Calculated properties

r2SCAN+rVV10 predicts that the reaction Ru(C6H6)(chd) → Ru(chd)* + C6H6* (Ru(C6H6)(chd) = (benzene)(1,3-cyclohexadiene)ruthenium) at a full inhibitor layer of bis(dimethylamino)dimethylsilane (bound by SiMe2(NMe2)2 → SiC4H12N* + C2H6N*; 1.1 per nm²) on clean TiN(100) (slab cell with a surface area of 1.78 nm²) (remark: an unconfirmed saddle) has a transition-state Bader charge of the reacting Ti atom of 1.81 e, a transition-state Bader charge of the reacting N atom of -1.79 e and a transition-state Bader charge of the reacting Ru atom of 0.41 e.